Simulation summary

Crystal	Space group	Functional	Result
orthorhombic NH4CsF2	Pnma	r2SCAN	5p-projected electron count per Cs site in the occupied bands 6.0; centre of gravity of the occupied Cs 5p states with respect to the top of the valence band -4.90 eV; 2p-projected electron count per N site in the occupied bands 4.3; centre of gravity of the occupied N 2p states with respect to the top of the valence band -5.24 eV; 1s-projected electron count per H site in the occupied bands 0.4; centre of gravity of the occupied H 1s states with respect to the top of the valence band -5.57 eV
Ca2La3Si3O13	P63/m	r2SCAN	2p-projected electron count per O site in the occupied bands 5.0; centre of gravity of the occupied O 2p states with respect to the top of the valence band -1.83 eV